Simulation summary

amorphous InGaZnO4 with 6.9 OH per nm², reaction O-H* + O-AlMe(OiPr)* → (O)2Al(OiPr)* + CH4 (later ligand exchange; following O-H* + AlMe2(OiPr) → O-AlMe(OiPr)* + CH4; the grafted Al is bonded to two O of the surface), 1.16 nm² cell; r2SCAN+rVV10 (remark: one patch of a glass that a learned potential made); zero-point correction to the activation barrier: -0.03 eV; zero-point correction to the reaction energy (to the separated products): -0.04 eV